Simulation summary

Within r²SCAN, an O atom (bonded to 2 In and 2 Zn; 2.74 Å from the defect) at an O vacancy holding one H (charge -1; as H on metal; the missing O was bonded to 4 Zn; nearest metals Zn at 1.8 Å, Zn at 1.8 Å, Zn at 2.0 Å, Zn at 2.1 Å and Zn at 2.9 Å) in amorphous indium-zinc oxide (1:2 In:Zn) (remark: not checked against measurements; a learned potential made the glass; it may ionize in a larger cell; metals trap two of the electrons, and in HSE06 such forms are almost never as stable as charge +1; without the cell's charged background, about 0.2 eV higher per unit of positive charge; with the core hole its sign may differ) is found to have an O 1s binding energy shift in the initial-state approximation, relative to the O mean in the pristine film of 0.09 eV and a defect-induced initial-state shift in the O 1s binding energy of the same atom of 0.05 eV.
Within r²SCAN, an O atom (neighbours Zn at 1.90 Å (which has 4 O), Zn at 2.01 Å (4 O), Zn at 2.03 Å (4 O), In at 2.29 Å (5 O); 3.36 Å from the defect) at an O vacancy (charge +2; the missing O was bonded to 2 In and 2 Zn; nearest metals In at 2.1 Å, Zn at 2.4 Å, In at 2.6 Å, Zn at 2.8 Å and Zn at 2.8 Å) in amorphous mixed oxide of indium, gallium and zinc in the atomic proportions 5:1:3 (remark: not checked against measurements; a learned potential made the glass; includes a lasting rearrangement of the glass; without the cell's charged background, about 0.2 eV higher per unit of positive charge; with the core hole its sign may differ) is found to have an O 1s binding energy shift in the initial-state approximation, relative to the O mean in the pristine film of -0.21 eV and a defect-induced initial-state shift in the O 1s binding energy of the same atom of 0.35 eV.
An O atom (bonded to 3 In and 1 Ga; 2.75 Å from the defect) at an O vacancy (charge +2; the missing O was bonded to 3 Ga; nearest metals Ga at 1.6 Å, Ga at 2.1 Å, Ga at 2.7 Å, Ga at 2.7 Å and In at 3.2 Å) in amorphous phase of InGaZnO4 (3 K/ps quench) was studied in r²SCAN (remark: not checked against measurements; a learned potential made the glass; includes a lasting rearrangement of the glass; without the cell's charged background, about 0.2 eV higher per unit of positive charge; with the core hole its sign may differ), where its O 1s binding energy shift in the initial-state approximation, relative to the O mean in the pristine film equals 0.67 eV and its defect-induced initial-state shift in the O 1s binding energy of the same atom equals -0.20 eV.
An O atom (bonded to 1 In and 2 Zn; 2.69 Å from the defect) at interstitial H (charge -1; as H on metal; nearest metals In at 1.8 Å, In at 2.0 Å, Zn at 2.4 Å, Zn at 2.7 Å and In at 3.2 Å) in amorphous In-Ga-Zn oxide (In:Ga:Zn = 2:1:2) was studied in r²SCAN (remark: not checked against measurements; a learned potential made the glass; usually not the lowest form at this charge; without the cell's charged background, about 0.2 eV higher per unit of positive charge; with the core hole its sign may differ), where its O 1s binding energy shift in the initial-state approximation, relative to the O mean in the pristine film equals -0.79 eV and its defect-induced initial-state shift in the O 1s binding energy of the same atom equals -0.01 eV.
An O atom (of a hydroxyl; neighbours Zn at 2.09 Å (which has 4 O), In at 2.16 Å (6 O), In at 2.32 Å (5 O); H at 0.995 Å; 1.0 Å from the defect) at interstitial H (charge +1; as a hydroxyl; nearest metals Zn at 2.5 Å, Zn at 2.5 Å, In at 2.7 Å, In at 2.7 Å and In at 2.7 Å) in amorphous mixed oxide of indium, gallium and zinc in the atomic proportions 1:1:2 was studied in r²SCAN (remark: not checked against measurements; a learned potential made the glass; includes a lasting rearrangement of the glass; without the cell's charged background, about 0.2 eV higher per unit of positive charge; with the core hole its sign may differ), where its O 1s binding energy shift in the initial-state approximation, relative to the O mean in the pristine film equals 0.57 eV and its defect-induced initial-state shift in the O 1s binding energy of the same atom equals 1.10 eV.
An O atom (bonded to 1 Ga and 3 Zn; 3.52 Å from the defect) at an O vacancy holding two H (charge 0; as two H on metals; the missing O was bonded to 2 Ga and 1 Zn; nearest metals Ga at 1.7 Å, Ga at 2.9 Å, Ga at 3.1 Å, Zn at 3.6 Å and Ga at 3.7 Å) in amorphous gallium-zinc oxide (1:1 Ga:Zn) was studied in r²SCAN (remark: not checked against measurements; a learned potential made the glass; includes a lasting rearrangement of the glass; with the core hole its sign may differ), where its O 1s binding energy shift in the initial-state approximation, relative to the O mean in the pristine film equals 1.05 eV and its defect-induced initial-state shift in the O 1s binding energy of the same atom equals 0.45 eV.
Within r²SCAN, an O atom (bonded to 3 In and 1 Ga; to 2 In and 1 Ga without the defect; 3.10 Å from the defect) at an O vacancy holding one H (charge -1; as H on metal; the missing O was bonded to 1 In and 2 Ga; nearest metals In at 1.5 Å, Ga at 2.1 Å, Ga at 2.1 Å, In at 3.2 Å and Ga at 3.4 Å) in amorphous indium-gallium oxide (2:1 In:Ga) (remark: not checked against measurements; a learned potential made the glass; the structure isn't a minimum in HSE06; it may ionize in a larger cell; metals trap two of the electrons, and in HSE06 such forms are almost never as stable as charge +1; without the cell's charged background, about 0.2 eV higher per unit of positive charge; with the core hole its sign may differ) is found to have an O 1s binding energy shift in the initial-state approximation, relative to the O mean in the pristine film of 0.09 eV and a defect-induced initial-state shift in the O 1s binding energy of the same atom of 0.05 eV.
An O atom (bonded to 1 Ga and 3 Zn; 3.85 Å from the defect) at interstitial H (charge +1; as a hydroxyl; nearest metals Ga at 2.2 Å, Ga at 2.4 Å, Zn at 2.5 Å, In at 3.0 Å and In at 3.0 Å) in amorphous In-Ga-Zn oxide (In:Ga:Zn = 3:2:1) was studied in r²SCAN (remark: not checked against measurements; a learned potential made the glass; without the cell's charged background, about 0.2 eV higher per unit of positive charge; with the core hole its sign may differ), where its O 1s binding energy shift in the initial-state approximation, relative to the O mean in the pristine film equals 0.06 eV and its defect-induced initial-state shift in the O 1s binding energy of the same atom equals 0.07 eV.
An O atom (bonded to 1 In and 2 Ga; 3.12 Å from the defect) at an O vacancy holding two H (charge +2; as one H on metal and a hydroxyl; the missing O was bonded to 2 In and 1 Ga; nearest metals Ga at 1.9 Å, In at 2.7 Å, Ga at 3.0 Å, Ga at 3.2 Å and In at 3.4 Å) in amorphous indium-gallium oxide (1:2 In:Ga) was studied in r²SCAN (remark: not checked against measurements; a learned potential made the glass; without the cell's charged background, about 0.2 eV higher per unit of positive charge; with the core hole its sign may differ), where its O 1s binding energy shift in the initial-state approximation, relative to the O mean in the pristine film equals 0.40 eV and its defect-induced initial-state shift in the O 1s binding energy of the same atom equals -0.17 eV.
An O atom (bonded to 3 Ga; 2.86 Å from the defect) at an O vacancy (charge 0; the missing O was bonded to 3 Ga; nearest metals Ga at 1.6 Å, Ga at 1.7 Å, Ga at 1.8 Å, Ga at 3.2 Å and Ga at 3.4 Å) in Ga2O3 in the amorphous phase was studied in r²SCAN (remark: not checked against measurements; a learned potential made the glass; with the core hole its sign may differ), where its O 1s binding energy shift in the initial-state approximation, relative to the O mean in the pristine film equals -0.49 eV and its defect-induced initial-state shift in the O 1s binding energy of the same atom equals 0.05 eV.
An O atom (bonded to 2 In and 2 Zn; 3.97 Å from the defect) at interstitial H (charge +1; as a hydroxyl; nearest metals Zn at 2.5 Å, In at 2.6 Å, In at 2.6 Å, Zn at 2.7 Å and In at 2.8 Å) in amorphous indium-zinc oxide (2:1 In:Zn) was studied in r²SCAN (remark: not checked against measurements; a learned potential made the glass; without the cell's charged background, about 0.2 eV higher per unit of positive charge; with the core hole its sign may differ), where its O 1s binding energy shift in the initial-state approximation, relative to the O mean in the pristine film equals 0.32 eV and its defect-induced initial-state shift in the O 1s binding energy of the same atom equals 0.09 eV.
Within r²SCAN, an O atom (bonded to 1 In and 3 Zn; 2.43 Å from the defect) at an O vacancy (charge +2; the missing O was bonded to 1 Ga and 2 Zn; nearest metals Zn at 2.1 Å, Zn at 2.3 Å, Ga at 2.9 Å, Zn at 3.1 Å and Zn at 3.2 Å) in amorphous mixed oxide of indium, gallium and zinc in the atomic proportions 1:1:4 (remark: not checked against measurements; a learned potential made the glass; without the cell's charged background, about 0.2 eV higher per unit of positive charge; with the core hole its sign may differ) is found to have an O 1s binding energy shift in the initial-state approximation, relative to the O mean in the pristine film of -0.30 eV and a defect-induced initial-state shift in the O 1s binding energy of the same atom of 0.31 eV.
An O atom (neighbours Ga at 1.85 Å (which has 4 O), Ga at 1.86 Å (4 O), Zn at 1.99 Å (4 O)) in amorphous Ga-Zn oxide (Ga:Zn = 2:1) (defect-free, quenched sample 8) was studied in r²SCAN (remark: not checked against measurements; a learned potential made the glass), where its O 1s binding energy shift in the initial-state approximation, relative to the O mean in the pristine film equals 0.15 eV.
An O atom (neighbours Ga at 1.77 Å (which has 4 O), Zn at 1.92 Å (4 O), Zn at 2.11 Å (4 O); 2.22 Å from the defect) at an O vacancy holding one H (charge +1; as H on metal; the missing O was bonded to 2 Ga and 2 Zn; nearest metals Zn at 1.8 Å, Ga at 1.9 Å, Ga at 2.4 Å, Zn at 2.4 Å and Ga at 3.5 Å) in amorphous mixed oxide of indium, gallium and zinc in the atomic proportions 1:3:6 was studied in r²SCAN (remark: not checked against measurements; a learned potential made the glass; without the cell's charged background, about 0.2 eV higher per unit of positive charge; with the core hole its sign may differ), where its O 1s binding energy shift in the initial-state approximation, relative to the O mean in the pristine film equals 0.10 eV and its defect-induced initial-state shift in the O 1s binding energy of the same atom equals 0.50 eV.
Within r²SCAN, an O atom (bonded to 4 In; to 3 In without the defect; 3.33 Å from the defect) at an O vacancy holding two H (charge +2; as one H on metal and a hydroxyl; the missing O was bonded to 2 In and 1 Zn; nearest metals Zn at 1.9 Å, In at 2.3 Å, In at 2.5 Å, Zn at 2.7 Å and In at 3.4 Å) in amorphous In-Zn oxide (In:Zn = 5:1) (remark: not checked against measurements; a learned potential made the glass; without the cell's charged background, about 0.2 eV higher per unit of positive charge; with the core hole its sign may differ) is found to have an O 1s binding energy shift in the initial-state approximation, relative to the O mean in the pristine film of -0.22 eV and a defect-induced initial-state shift in the O 1s binding energy of the same atom of 0.28 eV.
An O atom (bonded to 2 Ga and 1 Zn; 2.88 Å from the defect) (the lower in shift of 2 such) at an O vacancy with one H 4.0 Å away (charge +1; as H on metal; the missing O was bonded to 3 Ga; the metals nearest to the vacant site are Ga at 1.7 Å, Ga at 2.1 Å, Ga at 2.4 Å, Ga at 3.0 Å and Ga at 3.4 Å) in amorphous gallium-zinc oxide (5:1 Ga:Zn) was studied in r²SCAN (remark: not checked against measurements; a learned potential made the glass; includes a lasting rearrangement of the glass; without the cell's charged background, about 0.2 eV higher per unit of positive charge; with the core hole its sign may differ), where its O 1s binding energy shift in the initial-state approximation, relative to the O mean in the pristine film equals -0.42 eV and its defect-induced initial-state shift in the O 1s binding energy of the same atom equals -0.10 eV.
An O atom (bonded to 2 In and 1 Ga; 2.78 Å from the defect) at an O vacancy holding two H (charge +2; as one H on metal and a hydroxyl; the missing O was bonded to 2 In and 1 Ga; nearest metals Ga at 1.8 Å, In at 2.3 Å, In at 2.9 Å, In at 3.7 Å and Ga at 3.7 Å) in amorphous indium-gallium oxide (1:1 In:Ga) was studied in r²SCAN (remark: not checked against measurements; a learned potential made the glass; without the cell's charged background, about 0.2 eV higher per unit of positive charge; with the core hole its sign may differ), where its O 1s binding energy shift in the initial-state approximation, relative to the O mean in the pristine film equals 0.00 eV and its defect-induced initial-state shift in the O 1s binding energy of the same atom equals 0.18 eV.
Within r²SCAN, an O atom (bonded to 2 Ga and 1 Zn; 2.86 Å from the defect) at interstitial H (charge -1; as H on metal; nearest metals Zn at 1.7 Å, Zn at 1.8 Å, Zn at 2.9 Å, Zn at 3.0 Å and Ga at 3.1 Å) in amorphous gallium-zinc oxide (1:5 Ga:Zn) (remark: not checked against measurements; a learned potential made the glass; usually not the lowest form at this charge; without the cell's charged background, about 0.2 eV higher per unit of positive charge; with the core hole its sign may differ) is found to have an O 1s binding energy shift in the initial-state approximation, relative to the O mean in the pristine film of 0.05 eV and a defect-induced initial-state shift in the O 1s binding energy of the same atom of -0.08 eV.
An O atom (bonded to 2 In and 1 Ga; 3.11 Å from the defect) at an O vacancy (charge +2; the missing O was bonded to 2 In, 1 Ga and 1 Zn; nearest metals Zn at 2.2 Å, Ga at 2.3 Å, In at 2.5 Å, In at 2.5 Å and Ga at 3.2 Å) in amorphous mixed oxide of indium, gallium and zinc in the atomic proportions 4:1:1 was studied in r²SCAN (remark: not checked against measurements; a learned potential made the glass; includes a lasting rearrangement of the glass; without the cell's charged background, about 0.2 eV higher per unit of positive charge; with the core hole its sign may differ), where its O 1s binding energy shift in the initial-state approximation, relative to the O mean in the pristine film equals 0.21 eV and its defect-induced initial-state shift in the O 1s binding energy of the same atom equals 0.10 eV.
An O atom (bonded to 1 Ga and 3 Zn; 3.99 Å from the defect) at an O vacancy holding one H (charge +1; as H on metal; the missing O was bonded to 1 Ga and 3 Zn; nearest metals Ga at 1.8 Å, Zn at 2.3 Å, Zn at 2.4 Å, Zn at 2.5 Å and Zn at 3.6 Å) in amorphous gallium-zinc oxide (1:2 Ga:Zn) was studied in r²SCAN (remark: not checked against measurements; a learned potential made the glass; without the cell's charged background, about 0.2 eV higher per unit of positive charge; with the core hole its sign may differ), where its O 1s binding energy shift in the initial-state approximation, relative to the O mean in the pristine film equals 0.29 eV and its defect-induced initial-state shift in the O 1s binding energy of the same atom equals -0.04 eV.
Within r²SCAN, an O atom (bonded to 1 In and 2 Ga; 2.55 Å from the defect) at an O vacancy holding one H (charge -1; as H on metal; the missing O was bonded to 3 Ga; nearest metals Ga at 1.6 Å, Ga at 1.7 Å, Ga at 2.1 Å, Ga at 3.4 Å and Ga at 3.5 Å) in amorphous mixed oxide of indium, gallium and zinc in the atomic proportions 1:4:1 (remark: not checked against measurements; a learned potential made the glass; metals trap two of the electrons, and in HSE06 such forms are almost never as stable as charge +1; without the cell's charged background, about 0.2 eV higher per unit of positive charge; with the core hole its sign may differ) is found to have an O 1s binding energy shift in the initial-state approximation, relative to the O mean in the pristine film of -0.01 eV and a defect-induced initial-state shift in the O 1s binding energy of the same atom of -0.07 eV.
An O atom (bonded to 2 In and 1 Zn; to 3 In and 1 Zn without the defect; 3.59 Å from the defect) at interstitial H (charge -1; as a hydroxyl; nearest metals In at 2.5 Å, In at 2.6 Å, In at 2.7 Å, In at 2.7 Å and In at 3.0 Å) in amorphous mixed oxide of indium, gallium and zinc in the atomic proportions 10:1:1 was studied in r²SCAN (remark: not checked against measurements; a learned potential made the glass; it may ionize in a larger cell; metals trap two of the electrons, and in HSE06 such forms are almost never as stable as charge +1; includes a lasting rearrangement of the glass; without the cell's charged background, about 0.2 eV higher per unit of positive charge; with the core hole its sign may differ), where its O 1s binding energy shift in the initial-state approximation, relative to the O mean in the pristine film equals -0.89 eV and its defect-induced initial-state shift in the O 1s binding energy of the same atom equals -0.48 eV.
Within r²SCAN, an O atom (bonded to 2 In and 1 Zn; 2.74 Å from the defect) at an O vacancy holding one H (charge +1; as H on metal; the missing O was bonded to 2 In and 2 Zn; nearest metals Zn at 1.9 Å, In at 2.1 Å, Zn at 2.6 Å, In at 3.0 Å and In at 3.6 Å) in amorphous indium-zinc oxide (1:1 In:Zn) (remark: not checked against measurements; a learned potential made the glass; without the cell's charged background, about 0.2 eV higher per unit of positive charge; with the core hole its sign may differ) is found to have an O 1s binding energy shift in the initial-state approximation, relative to the O mean in the pristine film of -0.38 eV and a defect-induced initial-state shift in the O 1s binding energy of the same atom of -0.02 eV.
Within r²SCAN, an O atom (bonded to 2 Ga and 2 Zn; 2.72 Å from the defect) at an O vacancy (charge +2; the missing O was bonded to 3 Ga and 1 Zn; nearest metals Ga at 2.1 Å, Ga at 2.3 Å, Ga at 2.3 Å, Zn at 2.4 Å and Ga at 3.0 Å) in amorphous In-Ga-Zn oxide (In:Ga:Zn = 1:3:2) (remark: not checked against measurements; a learned potential made the glass; without the cell's charged background, about 0.2 eV higher per unit of positive charge; with the core hole its sign may differ) is found to have an O 1s binding energy shift in the initial-state approximation, relative to the O mean in the pristine film of 0.94 eV and a defect-induced initial-state shift in the O 1s binding energy of the same atom of 0.53 eV.
An O atom (bonded to 1 In, 1 Ga and 1 Zn; to 1 In, 2 Ga and 1 Zn without the defect; 3.03 Å from the defect) at an O vacancy (charge +2; the missing O was bonded to 1 In, 2 Ga and 1 Zn; nearest metals In at 2.0 Å, Ga at 2.0 Å, Zn at 2.2 Å, Ga at 2.4 Å and Ga at 3.4 Å) in amorphous mixed oxide of indium, gallium and zinc in the atomic proportions 2:3:1 was studied in r²SCAN (remark: not checked against measurements; a learned potential made the glass; includes a lasting rearrangement of the glass; without the cell's charged background, about 0.2 eV higher per unit of positive charge; with the core hole its sign may differ), where its O 1s binding energy shift in the initial-state approximation, relative to the O mean in the pristine film equals 0.10 eV and its defect-induced initial-state shift in the O 1s binding energy of the same atom equals -0.24 eV.
Within r²SCAN, an O atom (bonded to 1 In and 3 Zn; 2.66 Å from the defect) at an O vacancy with one H 3.9 Å away (charge -1; as H on metal; the missing O was bonded to 1 In and 3 Zn; the metals nearest to the vacant site are Zn at 1.5 Å, Zn at 1.7 Å, Zn at 1.8 Å, Zn at 2.6 Å and Zn at 2.9 Å) in amorphous indium-zinc oxide (1:3 In:Zn) (remark: not checked against measurements; a learned potential made the glass; metals trap two of the electrons, and in HSE06 such forms are almost never as stable as charge +1; without the cell's charged background, about 0.2 eV higher per unit of positive charge; with the core hole its sign may differ) is found to have an O 1s binding energy shift in the initial-state approximation, relative to the O mean in the pristine film of 0.01 eV and a defect-induced initial-state shift in the O 1s binding energy of the same atom of -0.22 eV.
An O atom (neighbours Ga at 1.81 Å (which has 4 O), Zn at 2.01 Å (4 O), Zn at 2.09 Å (4 O), Zn at 2.13 Å (5 O)) in amorphous In-Ga-Zn oxide (In:Ga:Zn = 2:1:3) (defect-free, quenched sample 5) was studied in r²SCAN (remark: not checked against measurements; a learned potential made the glass), where its O 1s binding energy shift in the initial-state approximation, relative to the O mean in the pristine film equals 0.13 eV.
An O atom (bonded to 3 In and 1 Zn; 2.93 Å from the defect) at an O vacancy (charge +2; the missing O was bonded to 4 In; nearest metals In at 2.3 Å, In at 2.5 Å, In at 2.6 Å, Zn at 3.2 Å and In at 3.4 Å) in amorphous In-Ga-Zn oxide (In:Ga:Zn = 4:2:3) was studied in r²SCAN (remark: not checked against measurements; a learned potential made the glass; without the cell's charged background, about 0.2 eV higher per unit of positive charge; with the core hole its sign may differ), where its O 1s binding energy shift in the initial-state approximation, relative to the O mean in the pristine film equals -0.10 eV and its defect-induced initial-state shift in the O 1s binding energy of the same atom equals 0.26 eV.